Task: estimate the RPBE result for near-interfacial V_O in an amorphous La2O3/HfO2 bilayer, both layers amorphous (0.5 Å into the amorphous La2O3 from interface 1, total charge 0, reaction: the O vacancy + H2 → 2 H on its cations) (remark: one path at one site in one model; the H2 is bound to the site; not checked against measurements).
Answer: EFS relative to neutral site + H2(g) -1.54 eV